Calculated properties

Compound  Case  Functional  Average QTAIM atomic charge of Si [e]  Average QTAIM atomic charge of Hf [e]  Average QTAIM atomic charge of Zr [e]  Average QTAIM atomic charge of O [e]
Si-doped polar orthorhombic Hf0.5Zr0.5O2 (Pca2₁) with Si on 6.25% of cation sites  εxx = εyy = +2% referred to the polar phase's (001) plane, this phase's own lowest-energy orientation, one SQS realization, Hf15Zr15Si2O64  r²SCAN+rVV10  3.31  2.73  2.69  -1.37